* chromium nitride (I4/mmm), under +1.5% shear between [110] and [001]: DFT (r2SCAN) maximum local spin moment 2.655 μ_B, E_strained − E_unstrained 0.911 meV atom⁻¹, shear stress 1.978 GPa; vs experiment: unstrained CrN (NaCl type): ordered moment 2.4 μB (for Cr, low temperature, neutron diffraction)
* cubic KPbCl₃: optB88-vdW average volume per atom 36.5 Å³/atom
* LiBiO2 (P4mm): MACE-MPA-0 (machine-learned potential) (remark: doubtful: it includes the strain energy of another functional's geometry) ΔE_f -1.55 eV/atom
* manganese sulfide (R-3m): PBE+rVV10L+U maximum local spin moment 4.528 μ_B; vs experiment: MnS (α, Fm-3m): ordered moment 5 μB (for Mn, 4.2 K)
* LaBiAl₂O₆ (R32), (0001) biaxial strain, ε = +3%: DFT-PBEsol lattice parameter along the a axis 5.530 Å, c 12.83 Å, ρ 7.300 g/cc, mean nearest-neighbor separation 2.046 Å, shortest O nearest-neighbour distance 1.940 Å, largest O–ligand distance in the first coordination shell 1.956 Å
* Ca2BiTaO6 (I4/m), at 10 GPa: DFT (LDA) average volume per atom 12.8 Å³/atom
* NbGeO₄ (I-4m2): PET-OMAD-S (machine-learned potential) bulk modulus K 141 GPa
* BaTaNb2O6 (Amm2): DFT (LDA) density of states within about 0.2 eV of the Fermi energy 0.326 states/eV per atom
* Mg₂SnGeN₄ (Pc), (001) biaxial strain, ε = +2%: DFT-PBEsol electron band mass 0.19 mₑ
* SnMgSSe (Pmm2): hybrid DFT (HSE06) computed band gap E_g 0.00 eV
* MnCuZnAl (P4mm), under 12 GPa pressure: DFT (LDA) magnetic moment per atom 0.52 μ_B/atom
* CuAlO2 (P4/mmm): DFT (LDA) density of states within about 0.2 eV of the Fermi energy 0.250 states/eV per atom, average band velocity magnitude at E_F 1.818 10⁵ m/s